| Crystal | Space group | Case | Functional | Remark | Result |
|---|---|---|---|---|---|
| polar orthorhombic (Pca21) ZrO2 with Sc on 6.25% of the cation sites and compensating vacancies on 1.56% of the O sites | - | (001) film at 0% biaxial strain, one quasi-random Zr30Sc2O63 cell, single domain, axis 1 the long one and 3 along the polarization as counted from fluorite | PBEsol | not checked against measurements | elastic constant C44 76 GPa; elastic constant C55 77 GPa; elastic constant C66 109 GPa |
| a 4-atom Al cluster on Ru(0001) | - | lowest form found, unreacted with the surface | r²SCAN+rVV10 | this method missed its lab check; a larger cell may hold a lower, longer shape | E_b = [n E_adatom/slab − E_cluster/slab − (n − 1) E_slab]/n 0.15 eV; E_detach (one atom to an isolated adatom) 0.13 eV; energy per metal atom referenced to the bulk phase of the metal -0.92 eV; per-atom atomisation energy of the adsorbed cluster into gas-phase atoms, leaving the clean slab 4.66 eV; fragmentation energy into adsorbed clusters of 2 and 2 atoms 0.67 eV |
| tungstenite (tungsten(IV) sulfide) | P6₃/mmc, No. 194 | H interstitial, 2H polytype, at the measured lattice, charge +1, D3h symmetry, local vibrational mode: the highest of 3, 2-fold degenerate | r2SCAN | - | Δω_harm (H→D at the defect) -461.3 cm^-1; harmonic frequency ratio r = ω(H)/ω(D) for deuterium substitution of the defect's hydrogen 1.411 |
| surface reaction CH₃CCH_ads → CH₃CC_ads + H_ads on single-crystal Cu(111) | - | - | optB88-vdW//rev-vdW-DF2 | not checked against measurements | energy of reaction with all species adsorbed separately 0.43 eV |
| Si(100)-(2×1) surface made up of H–Si–Si–NH₂ dimers with all NH₂ groups on one side of the row | - | band of the Hf-N stretch of NH bonded to Hf and Si (mixed with the skeletal bend at Si bonded to N and three Si; one mode per cell) at the reacting site after the step N-H* + HfCl4 → N-HfCl3* + HCl, 1.2 nm² per periodic cell | PBEsol | the product may have lower forms | average length of the bonds undergoing the stretching vibration 1.999 Å |
| gaseous HSCH2CH2SH | - | name: 1,2-ethanedithiol | r²SCAN-D4//ωB97X-D3(BJ) | not checked against measurements; the ion is at best metastable | adiabatic electron affinity for forming the anion as weakly bound fragments 0.05 eV; VDE (fragmented anion, loosely held together) 2.93 eV |
| reactant complex of the gas-phase oxidative addition Ir(C2H4)Cp + NH3 → IrH(C2H4)(NH2)Cp | - | singlet spin state | ωB97X-D3(BJ) | - | N–H distance (bond broken in the reaction) 1.02 Å; Mayer bond order (MBO) of the N–H bond cleaved during the reaction 0.96; Ir–N distance (bond formed in the reaction) 2.14 Å; bond order (Mayer) of the Ir–N bond formed on going from reactants to products 0.49; Ir–H distance (bond formed in the reaction) 2.67 Å; bond order (Mayer) of the Ir–H bond formed on going from reactants to products 0.00 |
| isolated neutral O–Ge diatomic system | - | lowest-energy electronic solution found, head-on encounter, energy as E_CM | scalar-relativistic PBE0 | not checked against measurements | apsis of the collision at 1 eV 1.244 Å; apsis of the collision at 3 eV 1.213 Å; apsis of the collision at 10 eV 1.133 Å; apsis of the collision at 30 eV 1.005 Å; apsis of the collision at 100 eV 0.805 Å; apsis of the collision at 300 eV 0.591 Å |
| amorphous InGaZnO4 (cooled at 3 K/ps) | - | Ga atom (bonded to 4 O at 1.81 to 1.88 Å) (the higher in coupling of 2 such), defect-free, quenched sample 5 | HSE06 on r²SCAN geometries | such values missed their lab check; a learned potential made the glass | ⁷¹Ga quadrupole coupling C_Q (eQV_zz/h) 19.3 MHz |
| monoclinic (P21/c) Hf0.5Zr0.5O2 with La on 12.5% of the cation sites and Ta on 12.5% of the cation sites | - | stress-free, one quasi-random Hf12Zr12La4Ta4O64 cell | LDA | not checked against measurements | shortest pseudocubic lattice parameter 5.113 Å; median of the three pseudocubic lattice parameters 5.232 Å; longest pseudocubic lattice parameter 5.233 Å |
| HI/a-Al₂O₃ with 7.2 surface OH groups per nm² | - | associative (non-dissociative) adsorption at 0.90 nm⁻² | rev-vdW-DF2//r²SCAN+rVV10 | not checked against measurements; one small patch, and a learned potential made the glass; the surface is metastable, as it has a lower form; at best metastable, as a reacted form is lower in r2SCAN+rVV10 | electronic adsorption energy ΔE_ads, exothermic negative -0.42 eV |
| splitting of chemisorbed TiI₄ into adsorbed TiI₃ and an iodine adatom on Si-terminated C54-type TiSi₂(111) | - | - | harmonic transition-state theory on RPBE//rev-vdW-DF2 | the saddle has no imaginary mode on a rigid slab; the saddle is mainly another motion than the bond's breaking; the reactant is unbound in this method, so this means little | log10(k_1/s⁻¹), forward step, T = 200 °C 11.4; log10(k_1/s⁻¹), forward step, T = 300 °C 11.6; log10(k_1/s⁻¹), forward step, T = 400 °C 11.7 |
| bilayer of MoSSe (S-Mo-Se from the bottom) on MoSSe (Se-Mo-S from the bottom) in AbA CbC stacking | - | stacking notation starts at the bottom, capitals mark anions | rev-vdW-DF2 with spin-orbit coupling | not checked against measurements | absolute Γ-point VBM position (referenced to the vacuum above) -4.845 eV; layer 1 character of the valence-band maximum (bottom layer = 1) 50 %; layer 2 character of the valence-band maximum (bottom layer = 1) 50 %; conduction band edge at a fraction 0.55 of the path from Γ to K with respect to the vacuum level above the slab -3.917 eV; proportion of the conduction-band-edge state localised in layer 1 from the bottom 50 %; proportion of the conduction-band-edge state localised in layer 2 from the bottom 50 % |
| B interstitial at the Σ3 (112)[11̄0] symmetric tilt grain boundary of CsCl-type RuAl | - | 1.15 solute atoms/nm² | r2SCAN | - | d_min(B-Ru) 1.97 Å; d_min(B-Al) 2.07 Å; Bader charge of the B solute -0.86 e; grain boundary expansion relative to the clean boundary, measured along the boundary normal 0.08 Å |
| wurtzite Al0.67Sc0.33N with Zn on 4.17% of the cation sites and O on 4.17% of the anion sites | - | stress-free, one quasi-random Al30Sc16Zn2N46O2 cell, single domain | LDA | the same calculation in r2SCAN+rVV10 missed its lab check | piezoelectric modulus d33 41.8 pm/V; piezoelectric modulus d31 -14.2 pm/V; piezoelectric modulus d15 -2.5 pm/V; effective piezoelectric coefficient d33,f of a clamped film along c 18.93 pm/V |
| the gas-phase dissociation W(C6H6) → W + C6H6 | - | - | PBE0-D3(BJ)//ωB97X-D3(BJ) | not checked against measurements; a ground state's spin is unsure | bond dissociation energy D_0 1.94 eV |